Relaxed structures from a DFT study of C on Si's site at the C core of the basal 30° Shockley partial in SiC (P63mc)

They can include metastable forms and reference structures, such as a clean host or a free molecule. Learned potentials proposed many of the starting structures, and made any amorphous part.

The defect in the dipole's cell (C449Si447, charge -2), relaxed in r2SCAN:
896
Lattice="19.1785 -20.1684 -0.681 18.2296 20.1684 0.7312 0 0 12.3107" pbc="T T T"
Si 20.815 -2.2 0.129
C 15.387 -0.333 0.065
Si 11.662 0.264 0.129
C 17.268 -17.957 0.191
Si 20.838 -17.334 0.194
C 20.885 -15.442 0.248
C 20.898 -5.354 0.24
Si 19.103 -4.728 0.226
C 19.053 -2.834 0.154
C 24.433 -2.802 0.183
Si 15.474 -2.217 0.183
Si 26.208 -2.139 0.195
C 15.551 -15.434 0.285
Si 19.114 -14.81 0.259
C 19.14 -12.914 0.29
C 24.503 -12.937 0.313
Si 15.584 -12.285 0.323
Si 20.926 -12.292 0.29
C 15.591 -10.401 0.323
C 20.932 -10.399 0.301
Si 17.367 -9.769 0.301
Si 22.715 -9.767 0.322
C 17.36 -7.878 0.282
C 22.707 -7.864 0.316
Si 15.578 -7.253 0.298
Si 20.918 -7.245 0.282
C 15.559 -5.373 0.269
Si 13.772 -4.74 0.307
Si 24.474 -4.699 0.277
C 13.73 -2.858 0.262
C 13.804 -12.902 0.364
C 10.257 -10.386 0.428
C 26.288 -10.411 0.383
Si 12.036 -9.764 0.375
Si 28.071 -9.778 0.449
C 12.033 -7.885 0.357
Si 10.256 -7.261 0.417
Si 26.286 -7.217 0.391
C 10.253 -5.395 0.43
C 26.282 -5.303 0.358
C 28.067 -7.861 0.476
Si 8.488 -4.764 0.512
Si 29.895 -4.703 0.543
Si 10.198 -2.183 0.513
C 31.673 -5.354 0.596
C 8.483 -2.908 0.578
C 29.94 -2.804 0.603
C 3.227 -2.838 0.668
Si 5.014 -2.206 0.654
Si 31.754 -2.194 0.69
C 10.051 -0.354 0.733
C 5.084 -0.316 0.743
C 31.879 -0.298 0.836
Si 3.339 0.314 0.772
C 8.662 0.261 0.781
Si 35.422 0.32 0.838
Si 30.142 0.344 0.91
C 3.423 2.204 0.872
Si 7.05 2.74 0.93
C 8.785 1.934 0.964
C 30.201 2.242 1.025
Si 33.739 2.845 0.961
C 7.094 4.658 0.995
Si 5.31 5.32 0.964
Si 7.114 7.847 1.039
Si 28.48 2.973 1.141
Si 10.689 5.265 1.115
Si 32.017 5.377 1.069
C 10.687 7.195 1.121
C 28.49 4.828 1.163
Si 26.709 5.424 1.24
C 26.708 7.301 1.232
Si 12.469 7.839 1.203
Si 28.487 7.912 1.173
C 12.463 9.746 1.214
Si 24.928 10.409 1.229
C 24.931 12.288 1.226
Si 12.472 12.917 1.247
C 24.999 2.253 1.314
Si 12.508 2.76 1.341
C 12.495 4.671 1.252
C 23.183 4.754 1.321
Si 16.073 5.342 1.322
Si 21.403 5.374 1.34
C 16.053 7.243 1.28
C 21.385 7.266 1.308
Si 17.826 7.873 1.302
Si 23.154 7.902 1.284
C 17.818 9.764 1.292
C 23.151 9.78 1.267
Si 14.247 10.383 1.26
Si 19.597 10.401 1.293
C 14.253 12.287 1.281
C 19.605 12.294 1.301
Si 17.829 12.915 1.309
Si 23.165 12.923 1.272
C 17.854 14.805 1.341
C 23.181 14.805 1.304
Si 16.083 15.437 1.339
Si 21.419 15.44 1.34
Si 25.073 0.353 1.435
C 14.338 2.179 1.414
C 19.707 2.215 1.424
Si 17.914 2.833 1.421
Si 23.223 2.866 1.37
C 17.866 4.725 1.354
C 16.132 17.333 1.401
Si 17.926 17.964 1.419
C 23.344 -0.298 1.523
Si 19.802 0.319 1.528
C 18.001 19.859 1.497
C 18.057 -0.322 1.564
Si 14.451 0.277 1.583
C 19.929 -17.959 1.719
Si 18.168 -17.33 1.738
C 16.393 -2.847 1.723
C 21.732 -2.824 1.691
Si 18.144 -2.21 1.679
Si 23.5 -2.183 1.686
C 12.707 -0.376 1.67
C 18.214 -15.439 1.793
Si 16.446 -14.805 1.823
Si 21.793 -14.817 1.797
C 21.817 -12.917 1.827
Si 18.251 -12.289 1.833
Si 23.609 -12.302 1.849
C 18.259 -10.402 1.838
Si 20.039 -9.769 1.837
C 14.698 -7.885 1.847
C 20.031 -7.873 1.823
Si 18.246 -7.251 1.814
C 18.226 -5.365 1.777
C 23.583 -5.337 1.818
Si 16.437 -4.736 1.789
Si 21.782 -4.719 1.773
C 27.207 -2.723 1.815
Si 12.833 -2.24 1.807
C 16.47 -12.912 1.853
Si 12.923 -12.271 1.914
C 12.927 -10.396 1.906
C 23.61 -10.401 1.867
Si 14.703 -9.769 1.866
Si 25.395 -9.768 1.912
C 25.388 -7.852 1.919
Si 12.917 -7.263 1.884
Si 23.598 -7.234 1.859
C 12.906 -5.392 1.868
Si 27.191 -4.658 1.903
Si 9.366 -9.764 1.975
C 9.364 -7.892 1.962
Si 7.592 -7.264 2.027
Si 28.966 -7.23 2.032
Si 11.127 -4.761 1.959
C 11.099 -2.889 1.999
C 7.598 -5.396 2.054
C 28.976 -5.322 2.05
Si 5.848 -4.731 2.112
Si 7.671 -2.207 2.112
Si 29.052 -2.161 2.143
C 7.828 -0.286 2.106
Si 32.582 -4.726 2.159
C 5.878 -2.839 2.174
C 32.632 -2.827 2.227
Si 2.356 -2.205 2.218
Si 34.432 -2.202 2.267
C 2.425 -0.311 2.292
Si 0.673 0.318 2.316
Si 6.026 0.3 2.272
Si 27.635 0.55 2.347
C 34.519 -0.307 2.365
Si 32.762 0.329 2.402
C 6.106 2.184 2.448
Si 4.341 2.82 2.431
C 29.274 -0.294 2.454
C 32.843 2.219 2.495
C 4.389 4.714 2.488
Si 9.771 2.651 2.592
Si 31.092 2.862 2.566
C 9.782 4.606 2.609
C 31.124 4.751 2.614
Si 8.002 5.284 2.554
C 8.007 7.208 2.582
Si 9.792 7.832 2.648
C 27.62 2.369 2.705
Si 29.369 5.422 2.694
C 29.376 7.297 2.704
C 9.787 9.746 2.677
Si 11.568 10.383 2.743
Si 25.851 2.919 2.824
C 25.827 4.792 2.797
Si 13.389 5.313 2.791
Si 24.053 5.4 2.844
C 13.375 7.222 2.756
C 18.722 7.255 2.848
C 24.043 7.284 2.821
Si 15.151 7.858 2.807
Si 20.493 7.886 2.845
Si 25.818 7.91 2.778
C 15.143 9.755 2.805
C 20.487 9.772 2.83
C 25.816 9.782 2.76
Si 16.925 10.391 2.828
Si 22.264 10.409 2.81
C 11.569 12.295 2.771
C 16.932 12.29 2.843
C 22.27 12.296 2.813
Si 15.153 12.911 2.83
Si 20.499 12.92 2.841
C 11.605 2.113 2.882
C 22.358 2.23 2.928
Si 15.232 2.811 2.939
Si 20.576 2.847 2.949
C 15.191 4.708 2.861
C 20.528 4.736 2.891
Si 18.743 5.359 2.886
C 15.178 14.805 2.862
C 20.52 14.805 2.872
Si 18.754 15.438 2.889
C 18.797 17.331 2.947
C 26.055 -0.248 2.989
Si 22.445 0.335 3.042
C 17.041 2.204 2.97
C 15.418 -0.338 3.122
C 20.702 -0.312 3.087
Si 17.15 0.307 3.082
C 19.053 -2.835 3.233
Si 20.813 -2.2 3.209
Si 11.743 0.211 3.215
C 17.267 -17.957 3.268
Si 20.836 -17.335 3.272
C 20.885 -15.442 3.326
Si 19.114 -14.81 3.337
C 15.569 -5.38 3.345
C 20.898 -5.355 3.319
Si 19.104 -4.729 3.305
C 13.758 -2.877 3.331
C 24.449 -2.789 3.26
Si 15.494 -2.223 3.254
Si 26.236 -2.119 3.279
C 15.551 -15.434 3.362
C 13.805 -12.903 3.441
C 19.14 -12.914 3.367
C 24.499 -12.928 3.391
Si 15.585 -12.287 3.401
Si 20.926 -12.292 3.368
C 15.593 -10.405 3.399
C 20.932 -10.399 3.379
Si 17.369 -9.772 3.378
Si 22.715 -9.767 3.4
C 12.034 -7.894 3.434
C 17.365 -7.881 3.36
C 22.707 -7.865 3.394
Si 15.584 -7.26 3.375
Si 20.918 -7.246 3.36
C 26.283 -5.303 3.433
Si 13.786 -4.758 3.383
Si 24.479 -4.692 3.354
C 10.256 -10.388 3.506
C 26.288 -10.41 3.46
Si 12.036 -9.77 3.453
Si 28.072 -9.778 3.526
Si 10.251 -7.281 3.491
Si 26.286 -7.217 3.467
C 10.246 -5.422 3.501
C 28.067 -7.861 3.552
Si 8.479 -4.771 3.587
Si 29.894 -4.704 3.625
C 8.47 -2.897 3.647
Si 10.239 -2.315 3.602
C 31.673 -5.354 3.674
C 3.22 -2.84 3.743
C 29.936 -2.806 3.693
Si 5.006 -2.213 3.727
Si 31.749 -2.189 3.774
C 5.085 -0.322 3.796
Si 3.335 0.312 3.836
Si 8.602 0.256 3.818
C 31.86 -0.294 3.933
Si 35.424 0.321 3.915
C 3.422 2.203 3.949
Si 30.102 0.351 4.005
Si 7.038 2.79 4.021
Si 33.739 2.846 4.038
Si 5.302 5.335 4.042
C 8.811 2.13 4.086
C 30.204 2.24 4.109
C 7.08 4.688 4.074
Si 32.018 5.376 4.146
Si 7.113 7.848 4.116
C 10.214 -0.516 4.171
Si 28.474 2.929 4.228
C 28.485 4.804 4.244
Si 10.694 5.265 4.185
C 10.688 7.194 4.194
C 12.501 4.673 4.32
Si 26.711 5.418 4.318
C 26.709 7.297 4.31
Si 12.47 7.839 4.277
Si 28.486 7.912 4.251
C 12.463 9.746 4.291
C 23.15 9.78 4.344
Si 14.247 10.383 4.337
Si 24.928 10.408 4.307
C 24.931 12.286 4.305
Si 12.472 12.917 4.325
Si 23.163 12.919 4.348
C 24.999 2.262 4.389
Si 12.53 2.769 4.407
Si 23.223 2.867 4.445
C 17.866 4.724 4.432
C 23.182 4.755 4.398
Si 16.073 5.342 4.399
Si 21.403 5.374 4.418
C 16.052 7.242 4.357
C 21.384 7.266 4.386
Si 17.826 7.873 4.38
Si 23.153 7.901 4.361
C 17.818 9.764 4.369
Si 19.597 10.4 4.37
C 14.253 12.287 4.359
C 19.605 12.294 4.379
Si 17.829 12.915 4.387
C 17.854 14.804 4.418
C 23.177 14.799 4.378
Si 16.083 15.436 4.417
Si 21.415 15.437 4.416
Si 25.112 0.37 4.496
C 14.36 2.184 4.485
C 19.708 2.215 4.503
Si 17.914 2.832 4.499
C 16.133 17.332 4.477
Si 17.925 17.964 4.495
C 18.055 -0.321 4.647
C 23.363 -0.289 4.585
Si 14.527 0.286 4.641
Si 19.8 0.319 4.609
C 18 19.859 4.573
C 12.838 -0.374 4.709
C 19.928 -17.959 4.797
Si 18.167 -17.33 4.816
C 16.396 -2.846 4.804
C 21.735 -2.821 4.768
Si 18.146 -2.209 4.759
Si 23.504 -2.175 4.76
C 18.213 -15.44 4.871
Si 16.445 -14.805 4.901
Si 21.79 -14.814 4.875
C 16.469 -12.913 4.932
C 21.816 -12.915 4.906
Si 18.251 -12.29 4.912
Si 23.607 -12.299 4.928
C 18.26 -10.403 4.917
C 23.61 -10.399 4.946
Si 14.707 -9.775 4.944
Si 20.039 -9.769 4.915
C 14.708 -7.896 4.924
C 20.032 -7.873 4.901
Si 18.247 -7.252 4.893
Si 23.598 -7.234 4.936
C 12.931 -5.424 4.944
C 18.227 -5.366 4.856
C 23.584 -5.337 4.892
Si 16.439 -4.737 4.868
Si 21.783 -4.717 4.85
C 27.198 -2.733 4.896
Si 12.873 -2.261 4.872
Si 12.923 -12.271 4.991
C 12.929 -10.397 4.985
Si 25.395 -9.767 4.99
C 9.364 -7.894 5.044
C 25.389 -7.851 4.996
Si 12.93 -7.283 4.961
Si 11.154 -4.834 5.023
Si 27.189 -4.662 4.981
C 11.168 -3.012 5.029
Si 9.365 -9.767 5.055
Si 7.592 -7.265 5.106
Si 28.966 -7.232 5.11
C 7.594 -5.395 5.132
C 28.974 -5.325 5.129
Si 5.835 -4.745 5.19
Si 32.584 -4.727 5.236
Si 7.613 -2.238 5.21
Si 29.022 -2.15 5.222
C 5.845 -2.864 5.251
C 32.637 -2.83 5.303
Si 2.355 -2.206 5.296
Si 34.436 -2.203 5.344
C 7.624 -0.354 5.301
C 2.427 -0.311 5.367
C 34.528 -0.307 5.441
Si 0.673 0.318 5.392
Si 5.938 0.299 5.376
C 29.162 -0.264 5.515
Si 32.775 0.33 5.471
C 6.098 2.187 5.525
Si 4.336 2.827 5.51
C 32.848 2.22 5.573
Si 31.096 2.864 5.64
C 4.386 4.719 5.565
Si 8.004 5.296 5.635
Si 9.798 2.715 5.685
C 9.795 4.64 5.699
C 31.126 4.752 5.691
C 8.008 7.215 5.661
Si 9.794 7.834 5.726
C 27.591 2.373 5.778
Si 29.371 5.424 5.763
C 13.374 7.224 5.832
C 29.376 7.299 5.779
C 9.788 9.747 5.754
C 25.815 9.781 5.838
Si 11.569 10.383 5.821
C 11.57 12.295 5.848
C 10.248 -0.523 5.914
C 11.642 2.147 5.945
Si 25.837 2.93 5.899
C 15.19 4.71 5.94
C 25.821 4.799 5.877
Si 13.389 5.316 5.869
Si 24.05 5.403 5.922
C 18.721 7.255 5.926
C 24.041 7.286 5.899
Si 15.151 7.859 5.884
Si 20.493 7.886 5.923
Si 25.817 7.909 5.855
C 15.144 9.755 5.882
C 20.487 9.772 5.908
Si 16.925 10.391 5.906
Si 22.264 10.408 5.888
C 16.933 12.289 5.92
C 22.27 12.295 5.891
Si 15.154 12.911 5.908
Si 20.499 12.919 5.919
C 15.18 14.805 5.94
C 25.948 -0.285 6.045
C 17.042 2.206 6.049
C 22.361 2.23 6.006
Si 15.235 2.815 6.019
Si 20.576 2.846 6.027
C 20.528 4.736 5.969
Si 18.743 5.358 5.964
C 20.519 14.804 5.95
Si 18.753 15.437 5.967
C 18.796 17.331 6.025
Si 22.456 0.335 6.113
Si 27.59 0.554 6.141
C 15.418 -0.332 6.217
C 20.708 -0.311 6.165
Si 11.881 0.25 6.177
Si 17.151 0.309 6.172
C 17.268 -17.957 6.347
C 19.053 -2.833 6.313
C 24.433 -2.801 6.339
Si 15.495 -2.219 6.338
Si 20.815 -2.199 6.287
Si 20.834 -17.332 6.35
C 15.551 -15.435 6.441
C 20.883 -15.441 6.404
Si 19.113 -14.809 6.415
C 19.139 -12.913 6.446
Si 20.925 -12.291 6.446
C 17.365 -7.881 6.438
Si 20.918 -7.245 6.438
C 15.569 -5.378 6.424
C 20.898 -5.354 6.396
Si 19.104 -4.728 6.384
Si 24.473 -4.699 6.432
C 13.758 -2.871 6.417
Si 26.208 -2.139 6.351
C 13.804 -12.903 6.52
C 24.501 -12.93 6.468
Si 15.584 -12.287 6.48
C 15.593 -10.405 6.48
C 20.932 -10.399 6.457
C 26.288 -10.408 6.538
Si 12.037 -9.77 6.532
Si 17.369 -9.771 6.457
Si 22.715 -9.766 6.478
C 12.035 -7.894 6.513
C 22.707 -7.863 6.472
Si 15.584 -7.259 6.453
Si 26.286 -7.217 6.546
C 26.281 -5.303 6.513
Si 13.785 -4.755 6.463
Si 10.266 -2.317 6.515
C 10.256 -10.388 6.586
Si 28.072 -9.778 6.604
C 28.067 -7.861 6.631
Si 10.252 -7.281 6.575
C 10.25 -5.424 6.578
Si 8.486 -4.768 6.663
Si 29.896 -4.703 6.698
C 8.489 -2.895 6.709
C 31.673 -5.354 6.751
C 3.215 -2.844 6.823
C 29.94 -2.804 6.758
Si 4.997 -2.214 6.811
Si 31.754 -2.194 6.845
Si 8.688 0.219 6.815
C 5.045 -0.323 6.898
Si 3.316 0.314 6.929
C 31.88 -0.298 6.992
Si 35.424 0.32 6.995
C 3.417 2.206 7.028
Si 30.142 0.344 7.065
C 8.847 2.106 7.149
Si 7.054 2.773 7.095
Si 33.739 2.845 7.117
C 7.089 4.679 7.15
Si 5.306 5.331 7.119
C 30.202 2.242 7.18
Si 32.017 5.376 7.225
Si 7.114 7.851 7.194
Si 28.48 2.973 7.297
C 28.49 4.828 7.318
Si 10.697 5.284 7.274
C 10.69 7.206 7.276
Si 28.487 7.91 7.33
C 12.501 4.686 7.402
Si 26.709 5.424 7.396
C 16.051 7.243 7.436
C 26.708 7.3 7.388
Si 12.471 7.842 7.357
Si 23.154 7.901 7.44
C 12.465 9.748 7.369
C 17.818 9.764 7.447
C 23.151 9.78 7.423
Si 14.248 10.384 7.415
Si 19.597 10.4 7.448
Si 24.929 10.408 7.386
C 14.254 12.287 7.437
C 24.932 12.288 7.384
Si 12.473 12.917 7.402
Si 23.162 12.917 7.429
C 24.999 2.253 7.47
Si 12.53 2.785 7.493
Si 23.222 2.866 7.526
C 17.864 4.725 7.511
C 23.182 4.754 7.477
Si 16.071 5.343 7.479
Si 21.403 5.374 7.496
C 21.384 7.266 7.464
Si 17.825 7.873 7.458
C 19.605 12.294 7.457
Si 17.83 12.915 7.465
C 17.854 14.805 7.497
C 23.175 14.795 7.461
Si 16.084 15.437 7.495
Si 21.414 15.435 7.496
Si 25.073 0.353 7.591
C 14.353 2.19 7.564
C 19.706 2.216 7.581
Si 17.912 2.833 7.579
C 16.133 17.333 7.557
Si 17.927 17.964 7.575
C 18.052 -0.32 7.731
C 23.344 -0.298 7.68
Si 14.477 0.292 7.725
Si 19.8 0.32 7.69
C 18.005 19.859 7.654
C 21.731 -2.823 7.849
Si 18.143 -2.208 7.841
Si 23.5 -2.182 7.843
C 12.742 -0.351 7.783
C 19.929 -17.959 7.876
Si 18.168 -17.33 7.895
C 18.213 -15.44 7.949
C 18.225 -5.364 7.935
Si 16.435 -4.733 7.948
Si 21.782 -4.719 7.929
C 16.39 -2.842 7.888
Si 12.839 -2.233 7.944
Si 16.446 -14.805 7.98
Si 21.792 -14.816 7.952
C 16.47 -12.912 8.011
C 21.817 -12.916 7.983
Si 18.251 -12.289 7.99
Si 23.608 -12.3 8.005
C 18.259 -10.402 7.995
C 23.61 -10.399 8.023
Si 14.703 -9.769 8.022
Si 20.038 -9.768 7.993
C 14.7 -7.885 8.001
C 20.031 -7.872 7.979
Si 12.919 -7.264 8.039
Si 18.246 -7.25 7.971
Si 23.598 -7.234 8.015
C 12.911 -5.394 8.021
C 23.583 -5.337 7.974
C 27.207 -2.723 7.971
Si 12.923 -12.27 8.071
C 12.928 -10.395 8.064
Si 9.366 -9.762 8.136
Si 25.395 -9.767 8.068
C 9.365 -7.888 8.126
C 25.389 -7.852 8.074
Si 11.134 -4.767 8.091
Si 27.192 -4.658 8.058
C 11.114 -2.903 8.075
Si 7.594 -7.259 8.184
Si 28.966 -7.231 8.188
C 7.6 -5.388 8.211
C 28.976 -5.322 8.205
Si 5.842 -4.739 8.266
Si 32.582 -4.726 8.315
C 5.864 -2.856 8.323
Si 7.648 -2.228 8.291
Si 29.052 -2.162 8.299
C 32.632 -2.827 8.383
Si 2.358 -2.206 8.378
Si 34.433 -2.203 8.423
C 7.706 -0.351 8.376
Si 5.986 0.293 8.436
C 2.429 -0.312 8.46
C 34.52 -0.307 8.522
Si 0.676 0.318 8.477
Si 27.635 0.55 8.502
C 29.274 -0.294 8.61
Si 32.763 0.329 8.557
C 6.109 2.183 8.598
Si 4.343 2.822 8.584
C 4.388 4.716 8.641
C 32.844 2.219 8.651
Si 31.092 2.862 8.721
Si 8.005 5.295 8.713
C 8.007 7.215 8.738
Si 9.796 2.703 8.765
C 9.792 4.638 8.776
C 31.124 4.751 8.77
Si 29.369 5.422 8.85
Si 9.792 7.834 8.808
C 9.788 9.747 8.834
C 27.62 2.369 8.86
C 13.373 7.226 8.913
C 29.376 7.298 8.86
Si 25.818 7.911 8.933
C 25.817 9.783 8.917
Si 11.569 10.383 8.899
C 11.57 12.295 8.926
C 11.635 2.163 9.024
Si 25.851 2.92 8.979
C 15.187 4.71 9.02
C 20.527 4.737 9.047
C 25.827 4.793 8.953
Si 13.386 5.319 8.953
Si 18.742 5.359 9.043
Si 24.054 5.4 8.999
C 18.721 7.255 9.004
C 24.044 7.285 8.976
Si 15.151 7.859 8.964
Si 20.493 7.886 9.001
C 15.144 9.756 8.96
C 20.487 9.772 8.986
Si 16.925 10.392 8.984
Si 22.264 10.409 8.967
C 16.932 12.29 8.998
C 22.27 12.296 8.972
Si 15.153 12.912 8.986
Si 20.499 12.919 8.998
C 15.179 14.805 9.018
C 20.52 14.804 9.031
Si 18.754 15.437 9.047
C 26.055 -0.248 9.144
C 17.035 2.205 9.129
C 22.357 2.23 9.084
Si 15.228 2.815 9.102
Si 20.574 2.847 9.106
C 18.798 17.331 9.105
C 20.7 -0.312 9.245
Si 17.128 0.309 9.25
Si 22.444 0.335 9.199
C 15.379 -0.328 9.297
Si 11.792 0.262 9.302
C 17.268 -17.957 9.424
Si 20.839 -17.336 9.427
C 19.051 -2.834 9.392
C 24.45 -2.789 9.415
Si 15.472 -2.214 9.417
Si 20.812 -2.199 9.366
Si 26.236 -2.119 9.434
C 15.551 -15.434 9.518
C 20.886 -15.443 9.481
Si 19.115 -14.81 9.492
C 19.14 -12.914 9.523
C 24.499 -12.928 9.545
Si 20.926 -12.292 9.524
C 20.932 -10.399 9.535
Si 17.367 -9.769 9.534
C 17.36 -7.877 9.516
C 22.706 -7.865 9.55
Si 15.577 -7.252 9.531
Si 20.918 -7.245 9.516
C 15.557 -5.37 9.502
C 20.897 -5.354 9.475
Si 13.77 -4.736 9.543
Si 19.102 -4.728 9.462
Si 24.48 -4.692 9.509
C 13.725 -2.85 9.496
C 10.209 -0.468 9.466
C 13.805 -12.902 9.598
Si 15.584 -12.285 9.558
C 15.591 -10.401 9.557
C 26.288 -10.41 9.616
Si 12.035 -9.762 9.61
Si 22.715 -9.767 9.556
C 12.032 -7.883 9.591
Si 26.286 -7.217 9.623
C 26.284 -5.303 9.589
Si 10.236 -2.239 9.641
C 10.257 -10.385 9.664
Si 28.072 -9.778 9.682
C 28.068 -7.861 9.708
Si 10.256 -7.255 9.651
C 10.254 -5.384 9.658
Si 8.484 -4.749 9.747
C 31.672 -5.354 9.83
Si 29.894 -4.704 9.78
C 8.478 -2.882 9.807
C 29.936 -2.806 9.848
C 3.23 -2.838 9.902
Si 5.022 -2.211 9.889
Si 31.749 -2.189 9.93
C 5.11 -0.321 9.985
Si 3.352 0.311 10.011
Si 8.682 0.252 9.984
C 31.86 -0.295 10.088
Si 35.425 0.32 10.072
C 3.425 2.202 10.104
Si 30.102 0.352 10.16
C 8.824 2.136 10.228
Si 7.048 2.784 10.171
Si 33.74 2.846 10.194
C 7.081 4.687 10.227
Si 5.304 5.333 10.196
C 30.204 2.24 10.264
Si 32.018 5.377 10.302
Si 7.113 7.849 10.273
Si 28.474 2.929 10.384
C 28.486 4.804 10.4
Si 10.688 5.266 10.358
C 10.685 7.195 10.358
Si 12.468 7.838 10.438
Si 28.487 7.914 10.407
C 12.463 9.746 10.447
C 24.999 2.262 10.544
C 12.496 4.683 10.486
Si 26.712 5.419 10.474
C 16.051 7.242 10.514
C 21.385 7.267 10.541
C 26.71 7.298 10.465
Si 17.825 7.873 10.536
Si 23.154 7.902 10.517
C 17.818 9.764 10.525
C 23.151 9.781 10.5
Si 14.247 10.383 10.493
Si 19.597 10.4 10.526
Si 24.929 10.411 10.463
C 14.253 12.287 10.514
C 19.605 12.294 10.535
C 24.932 12.29 10.461
Si 12.472 12.917 10.48
Si 17.829 12.915 10.543
Si 23.165 12.921 10.507
C 23.181 14.802 10.54
C 14.345 2.192 10.648
Si 12.517 2.778 10.575
Si 23.223 2.867 10.6
C 17.863 4.724 10.589
C 23.182 4.755 10.553
Si 16.07 5.342 10.558
Si 21.403 5.375 10.573
C 17.854 14.804 10.575
Si 16.084 15.436 10.573
Si 21.42 15.439 10.574
C 16.133 17.332 10.634
C 23.364 -0.289 10.74
Si 25.112 0.37 10.651
C 19.704 2.215 10.659
Si 17.909 2.832 10.657
Si 17.926 17.964 10.653
C 18.002 19.859 10.732
C 18.043 -0.321 10.805
Si 14.447 0.294 10.829
Si 19.792 0.319 10.765
C 21.736 -2.821 10.922
Si 18.136 -2.208 10.916
Si 23.505 -2.175 10.915
C 12.715 -0.33 10.913
C 19.931 -17.96 10.953
Si 18.168 -17.33 10.972
C 18.214 -15.44 11.026
Si 21.793 -14.816 11.03
Si 18.244 -7.25 11.048
C 18.222 -5.363 11.012
C 23.584 -5.337 11.048
Si 16.431 -4.732 11.024
Si 21.784 -4.717 11.005
C 16.382 -2.842 10.962
Si 12.814 -2.207 11.042
Si 16.446 -14.805 11.057
C 16.47 -12.912 11.088
C 21.817 -12.916 11.061
Si 12.923 -12.268 11.146
Si 18.251 -12.289 11.067
Si 23.609 -12.302 11.084
C 12.927 -10.393 11.14
C 18.259 -10.401 11.072
C 23.611 -10.401 11.102
Si 14.702 -9.765 11.1
Si 20.038 -9.768 11.07
Si 25.395 -9.767 11.146
C 14.695 -7.88 11.079
C 20.029 -7.872 11.056
Si 12.914 -7.253 11.117
Si 23.599 -7.234 11.091
C 12.9 -5.38 11.101
Si 27.189 -4.662 11.136
C 27.198 -2.733 11.052
Si 9.367 -9.758 11.21
C 9.368 -7.881 11.199
C 25.389 -7.852 11.152
Si 11.122 -4.731 11.191
C 11.083 -2.861 11.214
Si 7.594 -7.258 11.26
Si 28.965 -7.232 11.266
C 7.602 -5.391 11.289
C 28.974 -5.326 11.284
Si 5.85 -4.729 11.347
Si 32.584 -4.727 11.392
C 5.88 -2.84 11.411
Si 7.67 -2.195 11.399
Si 29.022 -2.15 11.378
C 32.637 -2.83 11.458
Si 2.362 -2.205 11.453
Si 34.435 -2.202 11.499
C 2.434 -0.311 11.531
C 7.8 -0.288 11.616
C 34.526 -0.307 11.596
Si 0.678 0.318 11.551
Si 6.033 0.301 11.553
Si 32.774 0.33 11.626
C 29.161 -0.264 11.67
C 6.102 2.187 11.674
C 32.847 2.22 11.728
Si 4.342 2.821 11.661
C 4.389 4.715 11.719
Si 9.762 2.662 11.847
Si 31.096 2.864 11.795
C 31.126 4.752 11.846
Si 8.001 5.288 11.791
C 8.005 7.21 11.817
C 27.591 2.373 11.933
C 9.776 4.612 11.868
Si 29.371 5.424 11.919
C 29.377 7.299 11.934
Si 9.791 7.833 11.885
C 9.786 9.746 11.911
C 25.822 4.8 12.032
Si 13.385 5.313 12.032
C 13.373 7.222 11.992
Si 15.15 7.858 12.041
Si 25.818 7.912 12.01
C 15.143 9.755 12.038
C 25.818 9.785 11.993
Si 11.568 10.383 11.977
Si 22.264 10.41 12.044
C 11.569 12.294 12.004
C 22.271 12.297 12.048
C 11.602 2.156 12.106
Si 25.837 2.93 12.054
C 15.187 4.708 12.099
C 20.529 4.736 12.123
Si 18.743 5.359 12.119
Si 24.051 5.404 12.077
C 18.722 7.255 12.081
C 24.043 7.288 12.054
Si 20.494 7.886 12.078
C 20.488 9.773 12.063
Si 16.924 10.391 12.061
C 16.932 12.289 12.076
Si 15.153 12.911 12.063
Si 20.5 12.92 12.075
C 15.179 14.804 12.095
C 20.521 14.806 12.107
Si 18.755 15.438 12.123
C 25.949 -0.285 12.2
C 17.033 2.205 12.207
C 22.361 2.23 12.16
Si 15.224 2.812 12.18
Si 20.576 2.846 12.182
C 18.8 17.332 12.181
C 20.709 -0.312 12.316
Si 17.13 0.308 12.327
Si 22.456 0.335 12.266
Si 27.59 0.554 12.296
